- pristine copper (111) surface, one impact of a neutral 25 eV F atom, 0 K slab, normal-incidence trajectory whose line lies 0.71 Å and 1.90 Å from two Cu atoms at the top: r²SCAN molecular dynamics (remark: not checked against measurements; one trajectory, not a mean) kinetic energy of the scattered F 7.26 eV, ratio of outgoing to incoming kinetic energy for scattered fluorine 29.0 %, angle between the outgoing direction of the reflected F and the surface normal 73 degrees, change in flight direction of the F projectile on reflection 107 degrees